Simulation summary

formula, system, theory, remark, result
zinc-blende ZnTe, "Mg at the Zn position, defect conc. 1E20/cm³, charge 0", r2SCAN + T-matrix and Boltzmann transport, this method missed its lab check; the change in the bonds probably reaches beyond the atoms calculated, "avg. phonon-defect scattering rate (ΔM only, f = 0.5 THz) 0.0093 ns⁻¹; avg. phonon-defect scattering rate (ΔM only, f = 1 THz) 0.22 ns⁻¹; avg. phonon-defect scattering rate (ΔM only, f = 1.5 THz) 2.7 ns⁻¹; avg. phonon-defect scattering rate (ΔM only, f = 2 THz) 12 ns⁻¹"
reaction Ta(CH3OH)N* → TaN* + CH3OH* on N-terminated ε-TaN(10-11), -, optB88-vdW//rev-vdW-DF2, the same calculation in rev-vdW-DF2 missed its lab check, forward activation barrier from the adsorbed reactant 1.00 eV